Computed values

## SbGaSe$_2$Te (R3m), two-dimensional (2D) nanosheet, 3L
PBE+D3(BJ) results
density of states at the Fermi level: 0.140 states/eV per atom

## TaTiSi$_2$(010) (Pmc2$_1$), 10.0 Å thick film
PBEsol results
density of states at the Fermi level: 0.515 states/eV per atom

## InBP$_2$ (R3m)
PBE results
density of states at the Fermi level: 0.062 states/eV per atom

## SnCuO$_2$ (P4mm)
PBEsol results
remark: doubtful
density of states at the Fermi level: 0.452 states/eV per atom
mean Fermi velocity: 3.248 10⁵ m/s

## Sn$_3$SiGeC$_3$ (P3m1)
vdW-DF2 results
density of states at the Fermi level: 0.198 states/eV per atom

## TiSnS2Se2 (Cm), sheet, 2 layers
PBE results
density of states at the Fermi level: 0.198 states/eV per atom

## 1T-PtSe$_2$, two-dimensional (2D) nanosheet, 4L
PBE+D3(BJ) results
density of states at the Fermi level: 0.207 states/eV per atom

## TaSe$_2$ (P6$_3$/mmc), two-dimensional (2D) nanosheet, 5L
PBE results
density of states at the Fermi level: 0.908 states/eV per atom

## Mn$_3$Pt(0001) (P6$_3$/mmc), 7.9 Å thick film
LDA results
remark: doubtful
density of states at the Fermi level: 0.513 states/eV per atom

## PtRu2GaAl2 (Cmmm), (100) surface, 6.4 Å film
r2SCAN+rVV10+SOC results
density of states at the Fermi level: 0.613 states/eV per atom

## Ni$_2$GaAs(010) (Pmn2$_1$), 10.9 Å thick film
r2SCAN results
remark: doubtful
density of states at the Fermi level: 0.419 states/eV per atom

## ScNbC$_2$ (R-3m)
PBE results
density of states at the Fermi level: 0.157 states/eV per atom
mean Fermi velocity: 5.560 10⁵ m/s
shear modulus (Hill average): 163.9 GPa
Young's modulus (Hill average): 395.7 GPa
elastic constant C11: 450.7 GPa
elastic constant C12: 112.4 GPa